DFT results

lanthanum lutetium copper oxide LaLuCu2O5 (Cm, monoclinic), under uniaxial strain of +1.2% in the [010] direction / r²SCAN / density of states within about 0.2 eV of the Fermi level 0.277 states/eV per atom / energy relative to the unstrained cell 0.906 meV/atom / uniaxial stress, positive in tension 2.115 GPa
Co2NiSn intermetallic (P4/mmm, tetragonal) / GGA-PBEsol (remark: doubtful: it relaxed to a cell whose proportions differ from the given one's by over 8%) / density of states within about 0.2 eV of the Fermi level 1.311 states/eV per atom / mean Fermi velocity 1.541 10⁵ m/s / spin polarisation near the Fermi level -78.02 % / shear modulus (Hill average) 84.15 GPa / Young's modulus (Hill average) 220.8 GPa / elastic constant C11 276.1 GPa
yttrium monoselenide (YSe) (F-43m, cubic) / GGA-PBEsol / density of states within about 0.2 eV of the Fermi level 0.579 states/eV per atom / mean Fermi velocity 5.317 10⁵ m/s / shear modulus (Hill average) 6.64 GPa / Young's modulus (Hill average) 19.15 GPa / energy relative to the rocksalt structure 497.7 meV/atom / Poisson's ratio (Hill average) 0.443
CeSF (P63/mmc) / MS1 / density of states within about 0.2 eV of the Fermi level 1.832 states/eV per atom / spin polarisation near the Fermi level 100 % / largest spin moment on one atom 0.901 μB
In3NiAl3Ge2 (P-62m) / GGA-PBEsol / density of states within about 0.2 eV of the Fermi level 0.334 states/eV per atom / shear modulus (Hill average) 28.22 GPa / Young's modulus (Hill average) 75.41 GPa / elastic constant C11 108.8 GPa / elastic constant C12 70.30 GPa / elastic constant C13 51.20 GPa
GdMn2Si2 (I4/mmm), +1.6% biaxial strain in the (001) plane, other dimensions held / r²SCAN (remark: doubtful: the cells may be in different spin or electronic states, so their differences needn't come from the stated change) / density of states within about 0.2 eV of the Fermi level 0.576 states/eV per atom / spin polarisation near the Fermi level -23.39 % / energy relative to the unstrained cell -3.052 meV/atom / mean in-plane stress, positive in tension -3.768 GPa
titanium manganese sulfide TiMn2S6 (C2/m, monoclinic), P = 4 GPa / r2SCAN+rVV10 / density of states within about 0.2 eV of the Fermi level 0.096 states/eV per atom / spin polarisation near the Fermi level -1.07 % / largest spin moment on one atom 3.043 μB
URuGa5 intermetallic (P4/mmm, tetragonal) / optB86b-vdW (remark: not the ground state) / density of states within about 0.2 eV of the Fermi level 0.837 states/eV per atom / spin polarisation near the Fermi level 1.75 % / largest spin moment on one atom 1.336 μB
VRh intermetallic (Cmmm, orthorhombic), under uniaxial strain of -2.25% in the [010] direction, other dimensions fixed / GGA-PBEsol / density of states within about 0.2 eV of the Fermi level 0.820 states/eV per atom / mean Fermi velocity 2.802 10⁵ m/s / energy relative to the unstrained cell 8.540 meV/atom / uniaxial stress, positive in tension -9.203 GPa
Hg3PdGa2Al3 intermetallic (P-62m, hexagonal) / r2SCAN-L (remark: doubtful) / density of states within about 0.2 eV of the Fermi level 0.392 states/eV per atom
Ta4Os intermetallic (I4/m, tetragonal) / GGA-PBEsol / density of states within about 0.2 eV of the Fermi level 0.584 states/eV per atom / shear modulus (Hill average) 94.24 GPa / Young's modulus (Hill average) 250.8 GPa / elastic constant C11 355.0 GPa / elastic constant C12 174.8 GPa / elastic constant C13 197.9 GPa
indium telluride In2Te (P6_3/mmc, hexagonal), using the In2Se cell parameters / HSE06 / density of states within about 0.2 eV of the Fermi level 0.370 states/eV per atom
chromium tantalum molybdenum carbide Cr2TaMoC4 (Pmm2, orthorhombic), under uniaxial strain of +1.5% in the [010] direction / LDA / density of states within about 0.2 eV of the Fermi level 0.482 states/eV per atom
Co2NiAl5 intermetallic (I4mm, tetragonal) / HSE06 / density of states within about 0.2 eV of the Fermi level 0.372 states/eV per atom
Hf2Mn3Fe intermetallic (R-3m, rhombohedral), +2.25% equibiaxial strain in (10-10), other strain components zero / GGA-PBEsol (remark: doubtful: the average over energy may be far from the value at the Fermi level itself, and can even change the other way) / density of states within about 0.2 eV of the Fermi level 0.948 states/eV per atom
ruthenium titanium oxide RuTi2O6 (P312, trigonal) / GGA-PBEsol / density of states within about 0.2 eV of the Fermi level 0.408 states/eV per atom / spin polarisation near the Fermi level -47.85 % / largest spin moment on one atom 1.167 μB
Hf6InBi (Pm-3), on the lattice of Ti6InBi / AM05 / density of states within about 0.2 eV of the Fermi level 1.029 states/eV per atom
barium ruthenium mercury nitride Ba2RuHgN (P4/mmm, tetragonal) / r²SCAN / density of states within about 0.2 eV of the Fermi level 0.508 states/eV per atom
Pt2NiGe3 (R3m) / r2SCAN+rVV10 / density of states within about 0.2 eV of the Fermi level 0.523 states/eV per atom
CrSi (Pm-3m) / OFR2 / density of states within about 0.2 eV of the Fermi level 0.800 states/eV per atom / mean Fermi velocity 3.333 10⁵ m/s / spin polarisation near the Fermi level -53.88 % / largest spin moment on one atom 1.760 μB
Au7Al intermetallic (P-1, triclinic) / HISS / density of states within about 0.2 eV of the Fermi level 0.227 states/eV per atom
TiCoGeSi (Pmn2_1, orthorhombic) / GGA-PBEsol / density of states within about 0.2 eV of the Fermi level 0.546 states/eV per atom
FeCo7 intermetallic (Fm-3m, cubic), +2% equibiaxial strain in (001), other strain components zero / GGA-PBEsol / density of states within about 0.2 eV of the Fermi level 1.083 states/eV per atom / spin polarisation near the Fermi level -71.51 % / largest spin moment on one atom 2.533 μB / magnetocrystalline anisotropy (positive for an easy axis) 0.004 meV/atom / magnetocrystalline anisotropy per volume (positive for an easy axis) 0.060 MJ/m³ / orbital moment of the most magnetic element 0.054 μB
Cu2Pb2PBi3 (C2, monoclinic) / GGA-PBEsol / density of states within about 0.2 eV of the Fermi level 0.297 states/eV per atom